Simulation summary

| Formula | Case | Method | Remark | Transition level above valence band of Si0.75Ge0.25 (+1/0) [eV] | Transition level below conduction band of Si0.75Ge0.25 (+1/0) [eV] | Transition level above valence band of Si (+1/0) [eV] | Transition level below conduction band of Si (+1/0) [eV] | Transition level above valence band of Si0.75Ge0.25 (0/-1) [eV] | Transition level below conduction band of Si0.75Ge0.25 (0/-1) [eV] |
|---|---|---|---|---|---|---|---|---|---|
| interstitial H near the interface of pseudomorphic Si0.75Ge0.25 on Si(001) | 4.1 Å into the Si0.75Ge0.25 from interface 1, bonded to 1 Ge + 1 Si at charge +1, bonded to 1 Si at charge -1 | HSE06 | one site in one model; a metastable level; this method missed its lab check | 0.67 | 0.24 | 0.93 | 0.19 | 0.26 | 0.66 |